DFT results

HfZrO4 (Pc), Ta_Hf-H_i complex, polar orthorhombic phase, Hf and Zr in alternate (001) planes, charge +1, spin 1/2, about C1 symmetry, nucleus: O with 1 Hf at 2.12 Å, 2 Zr at 2.15 to 2.23 Å and 1 Ta at 2.22 Å, 2.22 Å from the atom with the most spin / PBEsol on HSE06 geometries (remark: this charge is never the stable one) / ¹⁷O hyperfine coupling (A_xx + A_yy + A_zz)/3: 0.81 MHz / ¹⁷O dipolar hyperfine coupling T (A∥ = a_iso + 2T): -3.48 MHz / ¹⁷O quadrupole coupling constant: 0.84 MHz / Voronoi spin population of the atom: 0.038 electrons
HfO2, recoiling O atom, monoclinic baddeleyite structure, axes a < b < c, β = 99°, bonded to 3 Hf, 192-atom cell at 0 K, kicked along [1 -0.98 0.34], 17° from pointing at a bonded neighbour, on a line that passes 0.6 Å from the Hf atom 2.0 Å ahead, one trajectory after a recoil of 42.8 eV / r2SCAN molecular dynamics (remark: the pseudopotentials are a few % off in the closest collision) / E_pot(t = 311.56 fs) − E_pot(perfect crystal): 16.72 eV / E_pot(t = 469.05 fs) − E_pot(perfect crystal): 14.27 eV / E_pot(t = 701.54 fs) − E_pot(perfect crystal): 10.46 eV
cubic Y2O3 (Ia-3), Ge on Y's site next to a vacancy of O, charge -2, spin 1/2, on the Y site with 6 O at a mean 2.28 Å, about C1 symmetry, nucleus: Y with 5 O at 2.20 to 2.36 Å and 1 Ge at 2.94 Å, 2.94 Å from the atom with the most spin / HSE06 (remark: the isotropic part lacks core polarization) / ⁸⁹Y isotropic hyperfine coupling constant: -46.4 MHz / axial component b of the ⁸⁹Y hyperfine tensor (where A∥ = a + 2b): -3.48 MHz
clean GaAs(001)-c(4×4)β, strained by +3.0% in its plane, neutral Zn atom on Ga's site, A = 1.35 nm² per surface cell / r2SCAN+rVV10 (remark: a carrier lies partly on the slab's underside) / average bond distance ⟨r⟩ to the surrounding host atoms for Zn in the third atomic plane: 2.50 Å / mean length of the Zn atom's bonds to the host in the fifth atomic layer: 2.47 Å / mean length of the Zn atom's bonds to the host (in the seventh atomic layer): 2.46 Å / ⟨d(Zn–host)⟩, layer 9: 2.45 Å
β-Si3N4 (0001) with surface densities of 6.0 nm⁻² for NH2 and 6.0 nm⁻² for NH, N atom (in a molecule with no bond to the surface; bonded to C and W; one of 2 alike) of intact adsorbed W(NtBu)2(NMe2)2, adsorbed at a surface density of 0.67 × 10¹⁴ per cm² / r2SCAN on r2SCAN+rVV10 geometries / Q_Bader of N (ground state): -1.26 e / final-state Bader charge of N, including the core-hole charge: -1.14 e / screening electrons gained by the adsorbate with the core hole (Bader count, which overstates charge transfer): 0.05 / initial-state ΔBE(N 1s) range across like atoms (max − min): 0.08 eV
first intermediate in the aqueous cleavage of the Si-O bond of SiF3-OAl(OH)2(H2O) (a cluster model of a silicate of Al) by HF with H3O⁺, 3 further explicit waters, etchant at 1 mol/L, its parts already together, associative path; at this point: adduct / B3LYP-D4/C-PCM / r(Si–O_leaving): 1.601 Å
adsorbate-free In0.5Ga0.5As(110), etch step ClF3(g) → ClF (near the surface, with no covalent bond to it) + F (on 1 As) + F (on 1 In) (ClF3 breaking its Cl-F bond), simulation cell of 1.46 nm² / r2SCAN+rVV10 (remark: not checked against measurements; no saddle was found; the alloy is an ordered stand-in; the barrier from the intact adsorbed state is unknown) / E_act (measured from the beginning of the reaction pathway): 0.00 eV
complex of added hydrogen and a trivalent carbon center (back-bonded to three Si) near the interface in Al2O3-covered 4H-SiC(0001), 1.0 Å into the 4H-SiC from its (000-1) carbon-face interface with Al2O3 (interface 2) / r²SCAN (remark: one site in one model; a lower structure may be missing; a lower state of another sort isn't counted; the same calculation in HSE06 missed its lab check) / energy gain on capture of a free H atom (positive if bound) without change of the charge state 0: 4.22 eV / binding energy relative to an isolated H atom (positive if bound) with the Fermi level at the 4H-SiC valence band maximum: 4.22 eV / BE w.r.t. free H atom (positive = bound, midgap E_F in 4H-SiC): 3.94 eV / energy released on binding a free H atom with the Fermi level at the bottom of the 4H-SiC conduction band: 2.64 eV